{"formula": "Y3Al5O12 garnet", "case": "Fe replacing Y (Fe_Y)", "xc": "r²SCAN", "net atomic charge of Fe from Bader analysis, defect charge state +1 [e]": 1.90, "net atomic charge of Fe from Bader analysis, defect charge state 0 [e]": 1.85, "net atomic charge of Fe from Bader analysis, defect charge state -1 [e]": 1.44, "net atomic charge of Fe from Bader analysis, defect charge state -2 [e]": 0.93}